Simulation summary

CuAg2Au5 (C2/m), neutral Ag_{Au} (next to 8 Au and 4 Cu), 32-atom supercell, referenced to the pure elements by DFT (PBEsol) → formation energy E_f 0.0 eV
MgHf2Ir3 (P4/mmm), (101) surface, 9.0 Å film by HSEsol → mean density of states in a window of roughly ±0.2 eV centred on EF 0.292 states/eV per atom
SnCa3Se4, (110) surface slab, film thickness ~12 Å, {100}-oriented with respect to the parent cubic axes by DFT (PBEsol) → a-axis lattice constant 5.892 Å, length of lattice vector b 11.83 Å, average nearest-neighbor distance 2.857 Å, out-of-plane distance between the outermost atoms 8.893 Å
(001) Co2Zr2Sc3 surface (C2/m), film thickness 22.3 Å by SevenNet-l3i5 (machine-learned potential) → surface energy 0.9 J/m^2